First-principles data

Within r2SCAN+rVV10, KPb$_2$Cl$_5$ in P2$_1$/c, monoclinic is found to have a per-axis rms displacement of K atoms from equilibrium at 298 K of 0.167 Å, a per-axis rms displacement of Pb atoms from equilibrium at 298 K of 0.136 Å and a per-axis rms displacement of Cl atoms from equilibrium at 298 K of 0.145 Å. Ca$_2$TeF$_2$ in I4/mmm, tetragonal was studied in r²SCAN, where its per-axis rms displacement of Ca atoms from equilibrium at 298 K equals 0.096 Å, its per-axis rms displacement of Te atoms from equilibrium at 298 K equals 0.104 Å and its per-axis rms displacement of F atoms from equilibrium at 298 K equals 0.099 Å. YCuS$_2$ in Pnma, orthorhombic was studied in r²SCAN, where its per-axis rms displacement of Y atoms from equilibrium at 298 K equals 0.092 Å, its per-axis rms displacement of Cu atoms from equilibrium at 298 K equals 0.133 Å and its per-axis rms displacement of S atoms from equilibrium at 298 K equals 0.094 Å. Within r²SCAN, BiCuO$_3$ in P2$_1$/c, monoclinic is found to have a per-axis rms displacement of Bi atoms from equilibrium at 298 K of 0.091 Å, a per-axis rms displacement of Cu atoms from equilibrium at 298 K of 0.087 Å and a per-axis rms displacement of O atoms from equilibrium at 298 K of 0.101 Å. Na$_2$PtO$_3$ in Fddd, orthorhombic was studied in r²SCAN, where its per-axis rms displacement of Na atoms from equilibrium at 298 K equals 0.091 Å, its per-axis rms displacement of Pt atoms from equilibrium at 298 K equals 0.054 Å and its per-axis rms displacement of O atoms from equilibrium at 298 K equals 0.073 Å. Na2SnTeO6 in P21/c was studied in r²SCAN, where its per-axis rms displacement of Na atoms from equilibrium at 298 K equals 0.100 Å, its per-axis rms displacement of Sn atoms from equilibrium at 298 K equals 0.053 Å, its per-axis rms displacement of Te atoms from equilibrium at 298 K equals 0.048 Å and its per-axis rms displacement of O atoms from equilibrium at 298 K equals 0.082 Å. Within r2SCAN+U, La$_3$YFe$_4$O$_{12}$ in Pm, monoclinic is found to have a per-axis rms displacement of La atoms from equilibrium at 298 K of 0.071 Å, a per-axis rms displacement of Y atoms from equilibrium at 298 K of 0.075 Å, a per-axis rms displacement of Fe atoms from equilibrium at 298 K of 0.063 Å and a per-axis rms displacement of O atoms from equilibrium at 298 K of 0.081 Å. Within r²SCAN, SrBiO2I in Cmcm is found to have a per-axis rms displacement of Sr atoms from equilibrium at 298 K of 0.100 Å, a per-axis rms displacement of Bi atoms from equilibrium at 298 K of 0.091 Å, a per-axis rms displacement of O atoms from equilibrium at 298 K of 0.102 Å and a per-axis rms displacement of I atoms from equilibrium at 298 K of 0.127 Å. Within r2SCAN+U, LiGaV4O8 in I-4 is found to have a per-axis rms displacement of Li atoms from equilibrium at 298 K of 0.096 Å, a per-axis rms displacement of Ga atoms from equilibrium at 298 K of 0.062 Å, a per-axis rms displacement of V atoms from equilibrium at 298 K of 0.062 Å and a per-axis rms displacement of O atoms from equilibrium at 298 K of 0.069 Å. hexagonal antiperovskite Ba$_3$SbN in P6$_3$/mmc, hexagonal was studied in r2SCAN+rVV10, where its per-axis rms displacement of Ba atoms from equilibrium at 298 K equals 0.133 Å, its per-axis rms displacement of Sb atoms from equilibrium at 298 K equals 0.122 Å and its per-axis rms displacement of N atoms from equilibrium at 298 K equals 0.116 Å. kotoite-type Mg$_3$(BO$_3$)$_2$ was studied in r²SCAN, where its per-axis rms displacement of Mg atoms from equilibrium at 298 K equals 0.071 Å, its per-axis rms displacement of B atoms from equilibrium at 298 K equals 0.066 Å and its per-axis rms displacement of O atoms from equilibrium at 298 K equals 0.070 Å. Within r²SCAN, Yb$_2$O$_2$S in P-3m1, trigonal is found to have a per-axis rms displacement of Yb atoms from equilibrium at 298 K of 0.064 Å, a per-axis rms displacement of O atoms from equilibrium at 298 K of 0.074 Å and a per-axis rms displacement of S atoms from equilibrium at 298 K of 0.074 Å. Within r²SCAN, ZrIrBi in F-43m, cubic is found to have a per-axis rms displacement of Zr atoms from equilibrium at 298 K of 0.064 Å, a per-axis rms displacement of Ir atoms from equilibrium at 298 K of 0.065 Å and a per-axis rms displacement of Bi atoms from equilibrium at 298 K of 0.066 Å. Sc4As3Te in Cmmm was studied in r²SCAN, where its per-axis rms displacement of Sc atoms from equilibrium at 298 K equals 0.086 Å, its per-axis rms displacement of As atoms from equilibrium at 298 K equals 0.076 Å and its per-axis rms displacement of Te atoms from equilibrium at 298 K equals 0.076 Å. Within r²SCAN, GaRhS$_3$ in Pnma, orthorhombic is found to have a per-axis rms displacement of Ga atoms from equilibrium at 298 K of 0.097 Å, a per-axis rms displacement of Rh atoms from equilibrium at 298 K of 0.072 Å and a per-axis rms displacement of S atoms from equilibrium at 298 K of 0.088 Å. Within r²SCAN, MgCrO4 in Cmcm is found to have a per-axis rms displacement of Mg atoms from equilibrium at 298 K of 0.084 Å, a per-axis rms displacement of Cr atoms from equilibrium at 298 K of 0.071 Å and a per-axis rms displacement of O atoms from equilibrium at 298 K of 0.094 Å. SrBiO2(NO3) in Cm was studied in r²SCAN, where its per-axis rms displacement of Sr atoms from equilibrium at 298 K equals 0.102 Å, its per-axis rms displacement of Bi atoms from equilibrium at 298 K equals 0.095 Å, its per-axis rms displacement of N atoms from equilibrium at 298 K equals 0.129 Å and its per-axis rms displacement of O atoms from equilibrium at 298 K equals 0.167 Å. Within r²SCAN, alpha-PbO$_2$ is found to have a per-axis rms displacement of Pb atoms from equilibrium at 298 K of 0.071 Å and a per-axis rms displacement of O atoms from equilibrium at 298 K of 0.095 Å. CrBr2 in C2/m was studied in r2SCAN+U+rVV10, where its per-axis rms displacement of Cr atoms from equilibrium at 298 K equals 0.142 Å and its per-axis rms displacement of Br atoms from equilibrium at 298 K equals 0.138 Å. Within r²SCAN, HfTi$_2$N in Cmmm, orthorhombic is found to have a per-axis rms displacement of Hf atoms from equilibrium at 298 K of 0.061 Å, a per-axis rms displacement of Ti atoms from equilibrium at 298 K of 0.059 Å and a per-axis rms displacement of N atoms from equilibrium at 298 K of 0.065 Å. Ba$_3$MgGe$_2$ in Ibam, orthorhombic was studied in r²SCAN, where its per-axis rms displacement of Ba atoms from equilibrium at 298 K equals 0.133 Å, its per-axis rms displacement of Mg atoms from equilibrium at 298 K equals 0.125 Å and its per-axis rms displacement of Ge atoms from equilibrium at 298 K equals 0.121 Å. Ca$_3$Ni$_3$PdO$_8$ in R-3m, rhombohedral was studied in r2SCAN+U, where its per-axis rms displacement of Ca atoms from equilibrium at 298 K equals 0.073 Å, its per-axis rms displacement of Ni atoms from equilibrium at 298 K equals 0.067 Å, its per-axis rms displacement of Pd atoms from equilibrium at 298 K equals 0.053 Å and its per-axis rms displacement of O atoms from equilibrium at 298 K equals 0.071 Å. Within r2SCAN+rVV10, Ga$_2$AlTe$_3$ in C2/m, monoclinic is found to have a per-axis rms displacement of Ga atoms from equilibrium at 298 K of 0.128 Å, a per-axis rms displacement of Al atoms from equilibrium at 298 K of 0.123 Å and a per-axis rms displacement of Te atoms from equilibrium at 298 K of 0.124 Å. Within r2SCAN+U, Cs$_2$MnF$_4$ in I4/mmm, tetragonal is found to have a per-axis rms displacement of Cs atoms from equilibrium at 298 K of 0.125 Å, a per-axis rms displacement of Mn atoms from equilibrium at 298 K of 0.100 Å and a per-axis rms displacement of F atoms from equilibrium at 298 K of 0.133 Å.